Computed values

| formula | symmetry | system | theory | remark | result |
|---|---|---|---|---|---|
| orthorhombic Ir2NiSi6 | Immm | - | LDA | - | lattice constant a 3.914 Å; lattice constant b 5.587 Å; lattice constant c 11.81 Å; density 7.865 g/cm³; mean distance to the nearest neighbour 2.361 Å; shortest distance between two atoms 2.332 Å |
| monoclinic PdS6Ta2 | C2/m | - | rev-vdW-DF2 | - | density of states within about 0.4 eV of the Fermi level 0.137 states/eV per atom |
| orthorhombic Cl3CoNa | Cmcm | substitutional Pb impurity at the Na site, sublattice concentration 1/6 | PBEsol | - | calculated widest gap near the Fermi level 0.475 eV; calculated gap between filled and empty levels 0.000 eV |
| orthorhombic Al4GaN5 | Imm2 | substitutional C impurity at the N site (next to 2 Al and 2 Ga), doped with 10% carbon | PBEsol | doubtful | net spin moment of the cell 0.499 μB; largest spin moment on one atom 0.127 μB |